Simulation summary

the gas-phase reaction MoH2Cp2 + Si(OCH3)(OSiH3)3 → MoH(CH3O)Cp2 + SiH(OSiH3)3, second reactant: a molecular model of a methoxy group; surface modeled: silica by PBE0-D3(BJ)//ωB97X-D3(BJ) (remark: not checked against measurements) -> 298 K activation enthalpy for the singlet channel measured from the separated-reactant asymptote 171.2 kJ/mol
ligand exchange between Ti(CH$_3$)Cl$_3$ and SiH$_3$N(CH$_3$)$_2$ to give Ti(N(CH$_3$)$_2$)Cl$_3$ and SiH$_3$CH$_3$ in the gas phase by PW6B95-D3(BJ)//ωB97X-D3(BJ) (remark: not checked against measurements) -> 298 K activation enthalpy for the singlet channel measured from the separated-reactant asymptote 42.3 kJ/mol
the gas-phase insertion BBr3 + SiF2 → BBr2SiBrF2 by ωB97M-V//ωB97X-D3(BJ) (remark: this method missed its lab check on activation energies) -> 298 K activation enthalpy for the singlet channel measured from the separated-reactant asymptote 10.3 kJ/mol
the gas-phase protolysis IrCl3 + HN(CH3)2 → Ir(N(CH3)2)Cl2 + HCl by PW6B95-D3(BJ)//ωB97X-D3(BJ) (remark: the same calculation in ωB97M-V missed its lab check on activation energies; strong spin-orbit coupling is left out) -> 298 K activation enthalpy for the singlet channel measured from the separated-reactant asymptote -0.9 kJ/mol
the gas-phase insertion NiCl2 + SiCl2 → Ni(SiCl3)Cl by PW6B95-D3(BJ)//ωB97X-D3(BJ) (remark: the same calculation in ωB97M-V missed its lab check on activation energies; spin-contaminated) -> 298 K activation enthalpy for the singlet channel measured from the separated-reactant asymptote -30.1 kJ/mol
bimolecular gas-phase exchange GaH$_2$(CH$_3$) + AlH$_3$ → GaH$_3$ + AlH$_2$(CH$_3$) by ωB97M-V//ωB97X-D3(BJ) (remark: not checked against measurements; the saddle lies below the separated products) -> 298 K activation enthalpy for the singlet channel measured from the separated-reactant asymptote -42.1 kJ/mol
gas-phase protolysis Mo((CH3)3CN)2(N(CH3)2)2 + N2H4 → Mo((CH3)3CN)2(N(CH3)2)(NH2NH) + HN(CH3)2 by PBE0-D3(BJ)//ωB97X-D3(BJ) (remark: the same calculation in ωB97M-V missed its lab check on activation energies) -> 298 K activation enthalpy for the singlet channel measured from the separated-reactant asymptote 32.5 kJ/mol
the gas-phase protolysis Ir(cod)Cp + CH3OH → Ir(CH3O)(cod) + CpH, cod: 1,5-cyclooctadiene by PW6B95-D3(BJ)//ωB97X-D3(BJ) (remark: the same calculation in ωB97M-V missed its lab check on activation energies; the saddle lies below the separated products) -> 298 K activation enthalpy for the singlet channel measured from the separated-reactant asymptote 112.7 kJ/mol
ligand redistribution RuCl4(g) + SiH2I2(g) → RuCl3I(g) + SiH2ClI(g) by ωB97M-V//ωB97X-D3(BJ) (remark: not checked against measurements; a ground state's spin is unsure; part of the path wasn't followed, so the barrier may be higher) -> 298 K activation enthalpy for the singlet channel measured from the separated-reactant asymptote 67.6 kJ/mol
gas-phase silylation Ni(Me-amd)2 + SiH4 → Ni(Me-amd)(SiH3) + HMe-amd, HMe-amd: N,N'-dimethylacetamidine, Me-amd: N,N'-dimethylacetamidinate by PBE0-D3(BJ)//ωB97X-D3(BJ) (remark: not checked against measurements; the saddle lies below the separated products) -> H(TS) − H(separated reactants) at 298 K on the triplet (S = 1) surface 61.5 kJ/mol
gas-phase protolysis Si(CH3)(N(CH3)2)(OCH3)2 + CH3OH → Si(N(CH3)2)(OCH3)3 + CH4 by PBE0-D3(BJ)//ωB97X-D3(BJ) (remark: the same calculation in ωB97M-V missed its lab check on activation energies) -> 298 K activation enthalpy for the singlet channel measured from the separated-reactant asymptote 155.1 kJ/mol
protolytic cleavage of a ligand from HfCl$_4$ by CH$_3$CH(CH$_3$)OH yielding Hf(CH$_3$CH(CH$_3$)O)Cl$_3$ and HCl in the gas phase by r2SCAN-D4//ωB97X-D3(BJ) (remark: the same calculation in ωB97M-V missed its lab check on activation energies; the saddle lies below the separated products) -> 298 K activation enthalpy for the singlet channel measured from the separated-reactant asymptote -16.3 kJ/mol
protonolysis reaction Si(CH$_3$)$_2$(OCH$_3$)$_2$(g) + CH$_3$OH(g) → Si(CH$_3$)(OCH$_3$)$_3$(g) + CH$_4$(g) by PW6B95-D3(BJ)//ωB97X-D3(BJ) (remark: the same calculation in ωB97M-V missed its lab check on activation energies) -> 298 K activation enthalpy for the singlet channel measured from the separated-reactant asymptote 160.7 kJ/mol
gas-phase oxidative addition Ru(PhEt) + PH3 → RuH(PhEt)(PH2), PhEt: ethylbenzene by ωB97M-V//ωB97X-D3(BJ) (ωB97X-V for some structures) (remark: this method missed its lab check on activation energies) -> 298 K activation enthalpy for the singlet channel measured from the separated-reactant asymptote -108.1 kJ/mol
the gas-phase reaction Hf(MeCp)2(CH3)2 + Si(OH)(CH3)(OSiH3)2 → Hf(OSi(CH3)(OSiH3)2)(MeCp)2(CH3) + CH4, second reactant: a molecular model of a silanol beside a methyl; surface modeled: a low-k organosilicate by PW6B95-D3(BJ)//ωB97X-D3(BJ) (remark: not checked against measurements) -> 298 K activation enthalpy for the singlet channel measured from the separated-reactant asymptote -12.4 kJ/mol
gas-phase silylation Sc(Me-amd)Cp2 + SiH4 → Sc(Me-amd)(SiH3)Cp + CpH, Me-amd: N,N'-dimethylacetamidinate by PBE0-D3(BJ)//ωB97X-D3(BJ) (remark: not checked against measurements; the saddle lies below the separated products) -> 298 K activation enthalpy for the singlet channel measured from the separated-reactant asymptote 157.4 kJ/mol